When AgAlS2 (I-42d) is measured, the refractive index is 2.3 (chalcopyrite). r2SCAN gives chalcopyrite silver aluminum sulfide an electronic part of the relative permittivity (εel) of 5.26, an ionic dielectric constant of 2.35, an index of refraction (n) of 2.29, a birefringence of 0.075, a normal-incidence reflectance below the band gap of 0.154 and an αe of 11.9 Å³ per formula unit. r2SCAN and r2SCAN+rVV10 predicts that InGeS3 [No. 12] has an electronic part of the relative permittivity (εel) of 7.03, an ionic dielectric constant of 5.70, an index of refraction (n) of 2.65, a birefringence of 0.229, a normal-incidence reflectance below the band gap of 0.204 and an αe of 18.0 Å³ per formula unit. HSE06 predicts that RhPS [Pca21] has an electronic part of the relative permittivity (εel) of 13.5, an index of refraction (n) of 3.67, a birefringence of 0.031, a normal-incidence reflectance below the band gap of 0.327 and an αe of 8.76 Å³ per formula unit. r2SCAN and r2SCAN+rVV10 predicts that SbSeI [Pnma] has an electronic part of the relative permittivity (εel) of 9.77, an ionic dielectric constant of 52.5, an index of refraction (n) of 3.13, a birefringence of 0.914, a normal-incidence reflectance below the band gap of 0.265 and an αe of 17.1 Å³ per formula unit. As measured, HfS2 (CdI2 type, P-3m1) has an electronic permittivity of 6.2 (in the basal plane, 298 K, infrared reflectance). As measured, HfS2 (P-3m1) has a refractive index of 2.49. r2SCAN and r2SCAN+rVV10 predicts that HfS2 (hafnium disulfide) [No. 166] has an electronic part of the relative permittivity (εel) of 7.24, an ionic dielectric constant of 18.0, an index of refraction (n) of 2.69, a birefringence of 0.834, a normal-incidence reflectance below the band gap of 0.210 and an αe of 11.1 Å³ per formula unit. HSE06 predicts that Na2ZnSi2O6 [No. 43] has an electronic part of the relative permittivity (εel) of 2.43, an index of refraction (n) of 1.56, a birefringence of 0.005, a normal-incidence reflectance below the band gap of 0.048 and an αe of 10.8 Å³ per formula unit. HSE06 gives CaLa2Se4 [I-42d] an electronic part of the relative permittivity (εel) of 7.38, an index of refraction (n) of 2.72, a birefringence of 0.018, a normal-incidence reflectance below the band gap of 0.213 and an αe of 29.7 Å³ per formula unit. HSE06 gives Y2HfO5 [No. 63] an electronic part of the relative permittivity (εel) of 3.37, an index of refraction (n) of 1.84, a birefringence of 0.041, a normal-incidence reflectance below the band gap of 0.087 and an αe of 13.1 Å³ per formula unit. r2SCAN gives MgZn4Se5 [P3m1] an electronic part of the relative permittivity (εel) of 5.86, an ionic dielectric constant of 2.97, an index of refraction (n) of 2.42, a birefringence of 0.011, a normal-incidence reflectance below the band gap of 0.172 and an αe of 34.6 Å³ per formula unit. HSE06 predicts that ZnNiSnF6 [No. 149] has an electronic part of the relative permittivity (εel) of 2.73, an index of refraction (n) of 1.65, a birefringence of 0.012, a normal-incidence reflectance below the band gap of 0.060 and an αe of 10.9 Å³ per formula unit. r2SCAN gives YNbRh2Sb2 [No. 31] an electronic part of the relative permittivity (εel) of 16.8, an ionic dielectric constant of 6.47, an index of refraction (n) of 4.09, a birefringence of 0.032, a normal-incidence reflectance below the band gap of 0.369 and an αe of 25.5 Å³ per formula unit. HSE06 predicts that MgHgSe2 [No. 122] has an electronic part of the relative permittivity (εel) of 6.12, an index of refraction (n) of 2.47, a birefringence of 0.018, a normal-incidence reflectance below the band gap of 0.180 and an αe of 16.5 Å³ per formula unit.